compound & symmetry & case & method & remark & energy relative to the Pm-3m structure [meV/atom] \\
\hline
Sb & Im-3m & - & LDA & doubtful: it includes the strain energy of another functional's geometry & 146.9 \\
2H-GaSb & - & Cmc2₁ starting structure & GGA-PBE & - & -281.8 \\